compound  symmetry  case  method  remark  result
interstitial O near the interface of amorphous HfO2 on amorphous InGaZnO4  -  1.6 Å into the amorphous InGaZnO4 from interface 1, bonded to 1 In + 1 O + 1 Zn at charge 0, bonded to 1 Hf + 1 In + 1 Zn at charge -2  HSE06  one site in one model; includes a wider rearrangement of the stack; not converged with the cell's size; this method missed its lab check  effective correlation energy U (charge -1) -1.05 eV
amorphous In-Ga oxide (In:Ga = 1:1)  -  O atom (bonded to 3 In and 1 Ga; to 2 In and 1 Ga without the defect; 2.74 Å from the defect) at interstitial H (charge -1; as H on metal; nearest metals In at 1.8 Å, In at 2.0 Å, Ga at 3.1 Å, Ga at 3.5 Å and Ga at 3.7 Å)  r2SCAN  not checked against measurements; a learned potential made the glass; usually not the lowest form at this charge; without the cell's charged background, about 0.2 eV higher per unit of positive charge; with the core hole its sign may differ  initial-state O 1s binding-energy shift (relative to its element's mean in the defect-free film) 0.29 eV; initial-state O 1s binding-energy shift (relative to the same atom without the defect) 0.08 eV
gaseous GeMeEt  -  name: ethyl(methyl)germanium  binary-encounter-Bethe (BEB) theory on Hartree-Fock orbitals with an ωB97M-V threshold  this method missed its lab check  peak total electron-impact ionization cross section 12.6 Å²
amorphous In-Zn mixed oxide with a molar In-to-Zn ratio of 1:5  -  O atom (neighbours Zn at 1.89 Å (which has 4 O), Zn at 1.95 Å (4 O), Zn at 1.97 Å (4 O), Zn at 2.07 Å (4 O); 3.86 Å from the defect) at an O vacancy (charge 0; the missing O was bonded to 2 In and 2 Zn; nearest metals In at 1.5 Å, Zn at 2.0 Å, In at 2.5 Å, Zn at 2.5 Å and Zn at 3.3 Å)  r2SCAN ΔSCF  not checked against measurements; a learned potential made the glass; includes a lasting rearrangement of the glass  core-level O 1s binding-energy shift (relative to its element's mean in the defect-free film) -0.04 eV
amorphous In-Ga mixed oxide with a molar In-to-Ga ratio of 1:2  -  H atom (of a hydroxyl; nearest O at 1.003 and 1.65 Å; its O has Ga at 1.91 Å (which has 5 O), Ga at 2.07 Å (5 O), In at 2.31 Å (6 O)) at interstitial H (charge +1; as a hydroxyl; nearest metals Ga at 2.3 Å, Ga at 2.5 Å, Ga at 2.6 Å, In at 2.8 Å and In at 2.9 Å)  HSE06 on r2SCAN geometries  such values missed their lab check, which had only other elements; a learned potential made the glass  quadrupole coupling C_Q of ²H 0.182 MHz; field-gradient asymmetry η 0.02
uncoated ZrN(100) substrate  -  ordered monolayer of the amine C6H7N (R-NH2 → RNH2*, R = phenyl), areal density 4.77 nm⁻², 2-molecule supercell  rev-vdW-DF2  this kind of calculation missed its lab check; such changes were mostly too negative; its size may be too small, as electrons may leak into the layer  change in work function on coating -0.85 eV
Si2CN4  Aea2  vanadium (V, which isn't a vacancy) on C's site  HSE06  less sure for a partly filled d or f shell; the host's gap may be too narrow; this method missed its lab check  transition level above valence band (+1/0) 2.21 eV; transition level below conduction band (+1/0) 3.58 eV
lone Al adatom on stepped Pt(111) at the B step (triangular microfacet)  -  -  transition-state theory on PBEsol  the same calculation in r2SCAN+rVV10 missed its lab check on barriers  rate per path of descending the step by a hop (25 °C) 970000 s⁻¹; rate per path of descending the step by a hop (100 °C) 2.1e+07 s⁻¹; rate per path of descending the step by a hop (250 °C) 7e+08 s⁻¹; rate per path of descending the step by a hop (400 °C) 4.9e+09 s⁻¹
amorphous SiO2 slab bearing 4.1 OH per square nanometer of surface  -  band of the Si-O stretch of OH bonded to Si (mixed with the motion of the slab's own bonds; the lower in wavenumber of 2 such; one mode per cell) at the reacting site before the step O-H* + SiMe3Cl → O-SiMe2Cl* + CH4, 1.5 nm² per periodic cell  r2SCAN+rVV10  one small patch, and a learned potential made the glass; less sure, as it couples to atoms that were held  share of the named motion in the band 76 %
Bi diffusion along the Σ5 (210)[001] symmetric tilt grain boundary in fcc Ir  -  -  RPBE  the same calculation in r2SCAN missed its lab check  segregation energy from its most stable site in bulk Ir (negative if bound) -2.42 eV
rocksalt-structured GaN with 25% of its cation sites taken by Ca and 25% by Ge  -  cell and ions relaxed to zero stress, single Ga24Ca12Ge12N48 SQS cell  PBEsol  not checked against measurements  lattice constant a 4.449 Å
4H-SiC(0001), with one H on each top Si atom  -  band of the umbrella of CH3 bonded to N (mixed with the antisymmetric deformation of CH3 bonded to N; 6 modes per cell) at the reacting site after the step Si-H* + Hf(NMe2)4 → Si-Hf(NMe2)3* + HNMe2, 1.0 nm² cell  rev-vdW-DF2  the product may have lower forms  harmonic wavenumber (intensity-weighted mean) 1403 cm-1